DFT results

Cr on Ir's site at the coherent twin boundary on (111) in Ir in Fm-3m was studied in DFT (r2SCAN), where its magnetic moment of the chromium atom on the lattice site closest to the fault equals 2.27 Bohr magnetons and its local magnetic moment on Cr in the bulk-like region away from the fault equals 2.23 Bohr magnetons.